Compound & Space group & Method & Photon energy at which the direct absorption coefficient reaches 1 μm⁻¹ [eV] & Calculated E$_{onset}$ − E$_{g}$ [eV] & Photon energy at which the direct absorption coefficient reaches 10 μm⁻¹ [eV] & Absorption coefficient at 589 nm from direct transitions [per μm] & Ideal PCE at 0.5 μm absorber thickness (direct transitions only) [%] \\
\hline
NaZnMoO4(OH) & Pnma & r²SCAN shifted to the HSE06 gap & 4.95 & 0.24 & 5.26 & 0.00 & 0.0 \\
AcInLi$_{2}$O$_{4}$ & I$\bar{4}$2m & r²SCAN shifted to the HSE06 gap & 4.26 & 0.02 & 4.89 & 0.00 & 0.0 \\
C$_{8}$H$_{18}$ClLiN$_{2}$O$_{4}$ & Fdd2 & r²SCAN+rVV10 shifted to the HSE06 gap & 6.25 & 0.06 & 6.56 & 0.00 & 0.0 \\
C16H16 & P-4n2 & r²SCAN+rVV10 shifted to the HSE06 gap & 4.31 & 0.11 & 4.58 & 0.00 & 0.0 \\
KNa2Mg2H7 & I4/mmm & r²SCAN+rVV10 shifted to the HSE06 gap & 4.93 & 0.55 & 5.71 & 0.00 & 0.0 \\
C$_{3}$H$_{4}$CuN$_{3}$S & P2$_{1}$/c & r²SCAN+rVV10 shifted to the HSE06 gap & 3.91 & 0.15 & 4.06 & 0.00 & 0.1 \\
FrNiInF6 & Imma & r²SCAN+U shifted to the HSE06 gap & 5.73 & 1.00 & 7.46 & 0.00 & 0.0 \\
BrHSeSr & C2/m & r²SCAN+rVV10 shifted to the HSE06 gap & 4.50 & 0.20 & 5.07 & 0.00 & 0.0 \\